* KSrFe4As4 in #12, -0.5% uniaxial strain parallel to [001]: DFT-PBEsol mean density of states in a window of roughly ±0.2 eV centred on EF 0.812 states/eV per atom
* W2MoGeSi5 in #107: PET-MAD-S 1.6 (machine-learned potential) average volume per atom 13.6 Å^3/atom
* SrCd2Ge2 in #139, at the lattice parameters of SrZn2Ge2: PBEsol+D3(BJ) mean density of states in a window of roughly ±0.2 eV centred on EF 0.315 states/eV per atom
* Ge3Si3N8 in #174, biaxial ε∥ = +1%, (0001) plane: DFT-PBEsol (remark: doubtful) hole eff. mass (directional harmonic avg.) 2.820 m₀